At the PBE0-1/3 level, Cs₃Ga₃SbAs₂H₃ in R3, #146 shows a VRH shear modulus G of 20.99 GPa, a VRH Young's modulus of 51.74 GPa, a maximum zone-centre phonon frequency ω_max of the modelled cell of 1668 1/cm, an E_mix (ref. CsGaSbH and CsGaAsH, both P3m1) of 1.809 meV atom⁻¹, a ν_VRH of 0.232 and a longitudinal wave velocity of the polycrystalline aggregate of 3.557 km s⁻¹. According to r2SCAN meta-GGA, LaAl₂Si₂ in P3̄m1, #164 (+2% biaxial strain in the (0001) plane) (remark: without LO-TO splitting) has a top zone-centre optical mode of 346 1/cm.